Formula, Case, Theory, Remark, Φ_n (P pointing away from the interface) [eV], Electron barrier height for polarization directed toward the interface [eV], Schottky barrier for holes Φ_Bp (P away from the contact) [eV], Hole SBH at the interface on the head side of the polarization vector [eV]
orthorhombic (Pca2_1) HfO2(111) ferroelectric capacitor with Ru(0001) electrodes at zero bias, "6 cation planes thick, hcp Ru strained to fit the film, abrupt single-domain model, polarization counted from cubic fluorite, with 1/2 O removed for each outermost cation at its top interface, polarized away from the top interface", r2SCAN+rVV10, the same calculation in HSE06 missed its lab check, 1.93, 2.32, 3.01, 2.63
orthorhombic (Pca2_1) ZrO2(001) ferroelectric capacitor with Mo(110) electrodes at zero bias, "8 cation planes thick, bcc Mo strained to fit the film, abrupt single-domain model, polarization counted from cubic fluorite, with 1/2 O removed and 1/2 F added for each outermost cation at its top interface, polarized away from the top interface", LDA on r2SCAN+rVV10 geometries, the same calculation in HSE06 missed its lab check, 1.13, 1.16, 2.68, 2.66
tetragonal (P4mm) PbZr0.5Ti0.5O3(001) sandwiched between short-circuited Ir(001) electrodes, "17 cation planes, (Zr,Ti)O2 outer planes, ordered alloy, electrodes of fcc Ir strained to the film lattice, abrupt interfaces and one polar domain", RPBE on r2SCAN+rVV10 geometries, "the same calculation in HSE06 missed its lab check; carriers spilled into the film in r2SCAN+rVV10, so barriers and fields reflect a pinned band edge, not the interface", 0.98, -0.15, 1.53, 2.65
a shorted capacitor of wurtzite Al0.67Sc0.33N (0001) between W(110) electrodes, "8 cation planes thick, ordered alloy with zigzag chains of the rarer cation, bcc W strained to fit the film, abrupt single-domain model, with 1/3 N removed for each outermost cation at its top interface, polarized toward the top interface", r2SCAN+rVV10, the same calculation in HSE06 missed its lab check, 0.99, 1.14, 2.34, 2.19
orthorhombic (Pca2_1) HfO2(001) ferroelectric capacitor with Pd(111) electrodes at zero bias, "8 cation layers thick, fcc Pd strained to match the film, abrupt interfaces, single domain, polarization referenced to cubic fluorite", r2SCAN+rVV10, the same calculation in HSE06 missed its lab check; the electrode is strained by up to 5.3%; an electrode reconstructed, 2.68, 3.42, 2.33, 1.58
metal-ferroelectric-metal stack of (111)-oriented Pca2_1 Hf0.5Zr0.5O2 and Pt(111) electrodes at zero bias, "6 cation planes thick, ordered alloy, fcc Pt strained to fit the film, abrupt single-domain model, polarization counted from cubic fluorite, with Y in place of all the outermost cations and 1/2 O removed for each outermost cation at its top interface, polarized toward the top interface", RPBE on r2SCAN+rVV10 geometries, the same calculation in HSE06 missed its lab check; an electrode reconstructed, 2.13, 2.47, 1.94, 1.60
polar Pca2_1 HfO2(001) slab between the Ti faces of two TiN(111) electrodes shorted together, "8 cation planes thick, rock-salt TiN strained to fit the film, abrupt single-domain model, polarization counted from cubic fluorite, with 1/2 O removed and 1/2 F added for each outermost cation at its top interface, polarized toward the top interface", PBEsol with a finer k-mesh on r2SCAN+rVV10 geometries, the same calculation in HSE06 missed its lab check, 0.92, 0.85, 3.46, 3.53
wurtzite Al0.67Sc0.33N(0001) capacitor with short-circuited Pt(111) electrodes, "8 cation planes thick, ordered alloy with zigzag chains of the rarer cation, fcc Pt strained to fit the film, single domain, with 1/3 O added for each outermost cation at its top interface, polarized away from the top interface", spin-polarized r2SCAN+rVV10 on geometries relaxed without spin, the same calculation in HSE06 missed its lab check; an interface reacted, 1.51, 2.23, 1.91, 1.19
orthorhombic (Pca2_1) Hf0.5Zr0.5O2(111) ferroelectric capacitor with Ru(0001) electrodes at zero bias, "6 cation planes thick, ordered alloy, hcp Ru strained to fit the film, abrupt single-domain model, polarization counted from cubic fluorite, with Zn in place of all the outermost cations and 1 O removed for each outermost cation at its top interface, polarized toward the top interface", HSE06 band edges on the r2SCAN+rVV10 line-up, this method missed its lab check, 2.27, 3.03, 3.46, 2.71
ferroelectric orthorhombic (Pca2_1) Hf0.5Zr0.5O2(001) sandwiched between short-circuited Si-terminated CoSi2(001) electrodes, "8 cation planes thick, ordered alloy, fluorite-type CoSi2 strained to fit the film, abrupt single-domain model, polarization counted from cubic fluorite, with 1/2 H added for each outermost cation at its top interface, polarized toward the top interface", LDA on r2SCAN+rVV10 geometries, the same calculation in HSE06 missed its lab check; the electrode is strained by up to 5.1%, 1.14, 0.79, 2.82, 3.17
a shorted capacitor of wurtzite AlN (0001) between Pd(001) electrodes, "8 cation planes thick, fcc Pd strained to fit the film, abrupt single-domain model", r2SCAN+rVV10, the same calculation in HSE06 missed its lab check, 3.62, 3.15, 1.29, 1.76
wurtzite Al0.86Sc0.14N(0001) capacitor with short-circuited Al(111) electrodes, "thickness 8 cation planes, cation-ordered alloy (zigzag chains of the less abundant cation), fcc-Al strained in plane to the ferroelectric, atomically sharp interfaces, monodomain", LDA on r2SCAN+rVV10 geometries, the same calculation in HSE06 missed its lab check; an electrode reconstructed, 1.00, 1.21, 2.37, 2.16